First-principles data

Within DFT-PBEsol, CuPd$_{4}$In [Cmmm] is found to have a lowest optical phonon at the zone centre (negative if imaginary) of 120.6 cm⁻¹.
Within SG4, P [R$\bar{3}$m] is found to have a mean electron mass of 0.45 m_e. Experimentally, P (black phosphorus, Cmce) has an electron mass of 0.12 m_e (single crystal, cyclotron mass, field perpendicular to bc plane, 10.4 meV, cyclotron resonance).
HfAuZn$_{4}$ [P6/mmm] (-2.4% uniaxial strain along [0001], other dimensions held) was studied in hybrid DFT (HSE06), where its density of states within about 0.2 eV of the Fermi level equals 0.278 states/eV per atom.
InGaNSb [P3m1] was studied in DFT (LDA), where its lowest optical phonon at the zone centre (negative if imaginary) equals 52.73 cm⁻¹.